{"formula": "HfZrZnN", "sg": "C2/m", "xc": "HSE06", "mean atomic volume [Å^3/atom]": 15.8}
{"formula": "Ga3AlP2Sb2", "sg": "Amm2", "xc": "r2SCAN", "mean atomic volume [Å^3/atom]": 24.4}
{"formula": "Ag5Al", "sg": "P4/mmm", "case": "at 6 GPa", "xc": "HISS", "lowest Γ-point phonon frequency excluding acoustic modes (imaginary reported as negative) [cm-1]": 66.56}
{"formula": "Co3PdC", "sg": "Pm-3m", "xc": "PBEsol", "density of states N(E) averaged over approximately EF ± 0.2 eV [states/eV per atom]": 1.210, "spin polarization near the Fermi level [%]": -39.84, "highest spin magnetic moment among all atomic sites [μ_B]": 1.043}